Q: What does HSE06 on r2SCAN geometries give for an In atom (bonded to 6 O; 2.87 Å from the defect) at interstitial H (charge -1; as a hydroxyl; nearest metals Zn at 2.5 Å, In at 2.5 Å, Zn at 2.5 Å, In at 2.9 Å and Zn at 3.1 Å) in amorphous indium-zinc oxide (2:1 In:Zn) (remark: such values missed their lab check, which had only other elements; a learned potential made the glass; it may ionize in a larger cell; metals trap two of the electrons, and in HSE06 such forms are almost never as stable as charge +1)?
A: The quadrupole coupling C_Q of ¹¹⁵In is -228 MHz.

Task: estimate the DFT-r2SCAN result for an In atom (bonded to 6 O at 2.09 to 2.25 Å) (the higher in coupling of 2 such) in amorphous indium-gallium oxide (3:1 In:Ga) (defect-free, quenched sample 6) (remark: such values missed their lab check, which had only other elements; a learned potential made the glass).
Answer: quadrupole coupling C_Q of ¹¹⁵In 145 MHz and field-gradient asymmetry η 0.50

Q: What does HSE06 on r2SCAN geometries give for an In atom (bonded to 6 O; 2.48 Å from the defect) at an O vacancy (charge +2; the missing O was bonded to 2 In and 1 Ga; nearest metals Ga at 2.0 Å, In at 2.3 Å, In at 2.5 Å, Ga at 2.7 Å and In at 3.0 Å) in amorphous indium-gallium oxide (2:1 In:Ga) (remark: such values missed their lab check, which had only other elements; a learned potential made the glass)?
A: The quadrupole coupling C_Q of ¹¹⁵In is -245 MHz.

Q: What does HSE06 on r2SCAN geometries give for an In atom (bonded to 6 O; 3.86 Å from the defect) at interstitial H (charge -1; as a hydroxyl; nearest metals In at 2.5 Å, In at 2.5 Å, Zn at 2.9 Å, In at 2.9 Å and Zn at 3.0 Å) in amorphous indium gallium zinc oxide with an atomic ratio of In:Ga:Zn = 2:1:3 (remark: such values missed their lab check, which had only other elements; a learned potential made the glass; metals trap two of the electrons, and in HSE06 such forms are almost never as stable as charge +1; includes a lasting rearrangement of the glass)?
A: The quadrupole coupling C_Q of ¹¹⁵In is 152 MHz.

Task: estimate the HSE06 on r2SCAN geometries result for an In atom (bonded to 6 O; 2.71 Å from the defect) at interstitial H (charge +1; as a hydroxyl; nearest metals In at 2.7 Å, In at 2.8 Å, In at 3.0 Å, Ga at 3.2 Å and Ga at 3.3 Å) in low-density amorphous InGaZnO4 (5.53 g/cm³) (remark: such values missed their lab check, which had only other elements; a learned potential made the glass; includes a lasting rearrangement of the glass; the sign means little, as η is near 1).
Answer: quadrupole coupling C_Q of ¹¹⁵In -211 MHz

Q: What does DFT-r2SCAN give for an In atom (bonded to 6 O; to 5 O without the defect; 3.45 Å from the defect) at an O vacancy (charge +2; the missing O was bonded to 3 In; nearest metals In at 2.2 Å, In at 2.3 Å, In at 2.4 Å, In at 3.1 Å and In at 3.2 Å) in In2O3 with an amorphous structure (remark: such values missed their lab check, which had only other elements; a learned potential made the glass)?
A: The quadrupole coupling C_Q of ¹¹⁵In is 256 MHz and the field-gradient asymmetry η is 0.18.

Q: What does LAK on r2SCAN geometries give for an In atom (bonded to 5 O and 1 H; to 6 O without the defect; 2.16 Å from the defect) at an O vacancy holding one H (charge +1; as H on metal; the missing O was bonded to 2 In and 1 Ga; nearest metals Ga at 1.8 Å, In at 2.2 Å, In at 2.3 Å, In at 3.6 Å and Ga at 3.7 Å) in amorphous indium gallium zinc oxide with an atomic ratio of In:Ga:Zn = 3:2:1 (remark: such values missed their lab check, which had only other elements; a learned potential made the glass)?
A: The quadrupole coupling C_Q of ¹¹⁵In is -226 MHz.

Q: What does HSE06 on r2SCAN geometries give for an In atom (bonded to 5 O at 2.04 to 2.29 Å) in amorphous indium-zinc oxide (5:1 In:Zn) (defect-free, quenched sample 4) (remark: such values missed their lab check, which had only other elements; a learned potential made the glass)?
A: The quadrupole coupling C_Q of ¹¹⁵In is -204 MHz.

Q: What does DFT-r2SCAN give for an In atom (bonded to 6 O at 2.06 to 2.61 Å) in amorphous indium gallium zinc oxide with an atomic ratio of In:Ga:Zn = 10:1:1 (defect-free, quenched sample 5) (remark: such values missed their lab check, which had only other elements; a learned potential made the glass)?
A: The quadrupole coupling C_Q of ¹¹⁵In is 252 MHz and the field-gradient asymmetry η is 0.15.

Task: estimate the HSE06 on r2SCAN geometries result for an In atom (with a share of the trapped electrons; neighbours O at 2.15, 2.26, 2.28 and 2.31 Å; nearest metal Zn at 2.63 Å; 3.48 Å from the defect) at interstitial H (charge -1; as a hydroxyl; nearest metals Zn at 2.5 Å, Zn at 2.5 Å, In at 2.6 Å, In at 2.9 Å and In at 3.1 Å) in amorphous indium-zinc oxide (1:1 In:Zn) (remark: such values missed their lab check, which had only other elements; a learned potential made the glass; it may ionize in a larger cell; metals trap two of the electrons, and in HSE06 such forms are almost never as stable as charge +1; includes a lasting rearrangement of the glass).
Answer: quadrupole coupling C_Q of ¹¹⁵In -247 MHz and field-gradient asymmetry η 0.23

Q: What does LAK on r2SCAN geometries give for an In atom (bonded to 5 O and 1 H; to 6 O without the defect; 2.10 Å from the defect) at an O vacancy holding two H (charge 0; as two H on metals; the missing O was bonded to 1 In and 3 Zn; nearest metals Zn at 1.9 Å, Zn at 2.0 Å, In at 2.1 Å, Zn at 2.7 Å and Zn at 2.9 Å) in amorphous indium-zinc oxide (1:2 In:Zn) (remark: such values missed their lab check, which had only other elements; a learned potential made the glass)?
A: The quadrupole coupling C_Q of ¹¹⁵In is 146 MHz.

Q: What does DFT-r2SCAN give for an In atom (bonded to 5 O; 2.61 Å from the defect) at an O vacancy holding two H (charge +2; as one H on metal and a hydroxyl; the missing O was bonded to 3 In and 1 Zn; nearest metals In at 2.1 Å, In at 2.2 Å, Zn at 2.7 Å, In at 2.7 Å and Zn at 2.9 Å) in amorphous In-Ga-Zn oxide (In:Ga:Zn = 3:1:1) (remark: such values missed their lab check, which had only other elements; a learned potential made the glass)?
A: The quadrupole coupling C_Q of ¹¹⁵In is -257 MHz and the field-gradient asymmetry η is 0.45.

Q: What does LAK on r2SCAN geometries give for an In atom (bonded to 5 O; 2.61 Å from the defect) at an O vacancy holding two H (charge +2; as one H on metal and a hydroxyl; the missing O was bonded to 3 Ga; nearest metals Ga at 1.9 Å, Ga at 1.9 Å, Ga at 3.1 Å, Ga at 3.8 Å and Ga at 3.9 Å) in amorphous indium-gallium oxide (1:5 In:Ga) (remark: such values missed their lab check, which had only other elements; a learned potential made the glass)?
A: The quadrupole coupling C_Q of ¹¹⁵In is -231 MHz.

Q: What does HSE06 on r2SCAN geometries give for an In atom (bonded to 5 O at 2.10 to 2.22 Å) in amorphous In-Ga-Zn oxide (In:Ga:Zn = 5:1:6) (defect-free, quenched sample 7) (remark: such values missed their lab check, which had only other elements; a learned potential made the glass)?
A: The quadrupole coupling C_Q of ¹¹⁵In is 166 MHz.

Q: What does DFT-r2SCAN give for an In atom (bonded to 5 O and 1 H; to 6 O without the defect; 2.13 Å from the defect) at an O vacancy holding one H (charge -1; as H on metal; the missing O was bonded to 2 In, 1 Ga and 1 Zn; nearest metals In at 2.1 Å, Zn at 2.1 Å, Ga at 2.3 Å, In at 2.9 Å and Ga at 3.4 Å) in amorphous indium gallium zinc oxide with an atomic ratio of In:Ga:Zn = 2:3:1 (remark: such values missed their lab check, which had only other elements; a learned potential made the glass; it may ionize in a larger cell; metals trap two of the electrons, and in HSE06 such forms are almost never as stable as charge +1)?
A: The quadrupole coupling C_Q of ¹¹⁵In is 334 MHz and the field-gradient asymmetry η is 0.66.

Task: estimate the LAK on r2SCAN geometries result for an In atom (bonded to 5 O; 2.64 Å from the defect) at an O vacancy holding two H (charge +2; as one H on metal and a hydroxyl; the missing O was bonded to 2 In and 2 Zn; nearest metals In at 1.9 Å, Zn at 2.1 Å, Zn at 2.2 Å, In at 2.6 Å and Zn at 3.7 Å) in amorphous indium gallium zinc oxide with an atomic ratio of In:Ga:Zn = 5:1:3 (remark: such values missed their lab check, which had only other elements; a learned potential made the glass).
Answer: quadrupole coupling C_Q of ¹¹⁵In 201 MHz

Q: What does HSE06 on r2SCAN geometries give for an In atom (bonded to 6 O; 3.83 Å from the defect) at an O vacancy holding one H (charge -1; as H on metal; the missing O was bonded to 2 In, 1 Ga and 1 Zn; nearest metals Zn at 2.0 Å, In at 2.2 Å, In at 2.3 Å, Ga at 2.5 Å and Ga at 3.3 Å) in amorphous indium gallium zinc oxide with an atomic ratio of In:Ga:Zn = 4:1:1 (remark: such values missed their lab check, which had only other elements; a learned potential made the glass; it may ionize in a larger cell; metals trap two of the electrons, and in HSE06 such forms are almost never as stable as charge +1)?
A: The quadrupole coupling C_Q of ¹¹⁵In is 179 MHz.

Q: What does LAK on r2SCAN geometries give for an In atom (bonded to 5 O; 3.59 Å from the defect) at an O vacancy (charge +2; the missing O was bonded to 2 Ga; nearest metals Ga at 2.2 Å, Ga at 2.7 Å, Ga at 2.9 Å, In at 3.4 Å and In at 3.5 Å) in amorphous In-Ga oxide (In:Ga = 1:2) (remark: such values missed their lab check, which had only other elements; a learned potential made the glass; the sign means little, as η is near 1)?
A: The quadrupole coupling C_Q of ¹¹⁵In is 199 MHz.